Task: estimate the DFT-PBEsol result for AsBN4Si (No. 146).
Answer: formation enthalpy -0.48 eV per atom

Task: estimate the DFT (r2SCAN) result for Co4NiCu (P-6).
Answer: formation enthalpy 0.05 eV per atom

Task: estimate the RPA@r²SCAN result for double perovskite CoNbO6Sr2 (No. 225).
Answer: formation enthalpy -2.70 eV per atom

Task: estimate the RPA@PBEsol result for CrMn (No. 129) (remark: doubtful: it includes the strain energy of another functional's geometry).
Answer: formation enthalpy 0.09 eV per atom